First-principles data

MnCr2SnO6 in R3, Bi substituting for Mn, 1 in 4 by GAM → net spin moment of the cell 9.999 μB, largest spin moment on one atom 4.509 μB
InTi2Ba3O9 in P-3m1, neutral barium self-interstitial (Ba_{i}), 30-atom supercell by HSE06 → net spin moment of the cell 0.000 μB, largest spin moment on one atom 0.000 μB
SnCdK2 in Cmcm, bismuth atom occupying a tin lattice site (Bi_{Sn}), 1 out of 8 by PBEsol (remark: doubtful) → net spin moment of the cell 0.250 μB, largest spin moment on one atom 0.013 μB
AgCs2As in Cmcm, neutral silver vacancy (V_{Ag}), 32-atom supercell by RS-DDH → net spin moment of the cell 1 μB, largest spin moment on one atom 0.199 μB
K2CdPbO4 in P2/m, neutral Pb vacancy, 32-atom cell by MS0 → net spin moment of the cell 4 μB, largest spin moment on one atom 0.611 μB
CsTe in Pbam, barium atom occupying a cesium lattice site (Ba_{Cs}), 25% Ba doping by r2SCAN → net spin moment of the cell 1 μB, largest spin moment on one atom 0.385 μB
ReSrO3 in C2/m, niobium atom occupying a rhenium lattice site (Nb_{Re}), 1 out of 6 by r2SCAN+D3(BJ)-ATM → net spin moment of the cell 2 μB, largest spin moment on one atom 0.645 μB
tristrontium silicate in P4/ncc, indium atom occupying a silicon lattice site (In_{Si}), 1 out of 4 by r2SCAN+rVV10 → net spin moment of the cell 1 μB, largest spin moment on one atom 0.260 μB
ScNaRb2Br6 in I4/m, neutral hydrogen interstitial defect (H_{i}), 30-atom supercell by PBEsol → net spin moment of the cell 1 μB, largest spin moment on one atom 0.637 μB
AgRuF6 in R-3, neutral silver self-interstitial (Ag_{i}), 32-atom supercell by SCAN → net spin moment of the cell 11 μB, largest spin moment on one atom 1.945 μB
CaSb2F12, neutral fluorine vacancy (V_{F}) (site 1 of 6) in a sheet, 30-atom supercell by PBEsol → net spin moment of the cell 1 μB, largest spin moment on one atom 0.144 μB
CrHf4N5 in R-3m, neutral chromium vacancy (V_{Cr}), 40-atom supercell by HSE06 (remark: doubtful) → net spin moment of the cell 6.885 μB
Na2CsF3 in Immm, oxygen atom occupying a fluorine lattice site (O_{F}) (6-fold site), 1 out of 15 by r2SCAN → net spin moment of the cell 1 μB, largest spin moment on one atom 0.900 μB
SnSc2MgO6 in R3, copper atom occupying a magnesium lattice site (Cu_{Mg}), 1 out of 4 by PBEsol → net spin moment of the cell 1 μB, largest spin moment on one atom 0.626 μB
PbCdBr2I2 in C2/m, neutral Pb vacancy, 36-atom cell by rVV10 (remark: doubtful: the moment doesn't fit the electron count, so bands are partly filled on this k-mesh) → net spin moment of the cell 0.881 μB, largest spin moment on one atom 0.089 μB
RuLaBa2O6 in P-1, neutral barium self-interstitial (Ba_{i}), 30-atom supercell by TASK (remark: not the ground state) → net spin moment of the cell 6.998 μB, largest spin moment on one atom 1.853 μB
HgCdMgS3 in P3m1, gallium atom occupying a mercury lattice site (Ga_{Hg}) (site 2 of 2), 1 out of 6 by LDA (remark: doubtful: the moment doesn't fit the electron count, so bands are partly filled on this k-mesh) → net spin moment of the cell 0.531 μB, largest spin moment on one atom 0.048 μB
SO3 in P21/c, Si substituting for S, 1 in 8 by r2SCAN+D3(BJ) → net spin moment of the cell 2 μB, largest spin moment on one atom 0.757 μB
AlVO4 in P2/c, Ge substituting for Al, 1 in 4 by r2SCAN → net spin moment of the cell 1 μB, largest spin moment on one atom 0.704 μB
K2CrOF5 in C2/c, neutral O vacancy, 36-atom cell by r2SCAN → net spin moment of the cell 6 μB, largest spin moment on one atom 2.446 μB
MgV2O6 in C2/m, Se substituting for V, 1 in 6 by LDA → net spin moment of the cell 1 μB, largest spin moment on one atom 0.256 μB
CuLaSrTe3 in P-1, neutral copper-on-lanthanum antisite (Cu_{La}), 36-atom supercell by PBEsol (remark: doubtful: the moment doesn't fit the electron count, so bands are partly filled on this k-mesh) → net spin moment of the cell 0.844 μB, largest spin moment on one atom 0.140 μB
AlCo7 in Fm-3m, neutral aluminum-on-cobalt antisite (Al_{Co}) (next to 12 Co), 32-atom supercell by r2SCAN (remark: doubtful) → net spin moment of the cell 43.71 μB
MnMg15 in P-6m2, gold atom occupying a magnesium lattice site (Au_{Mg}) (site 2 of 5), 1 out of 30 by r2SCAN (remark: doubtful) → net spin moment of the cell 7.689 μB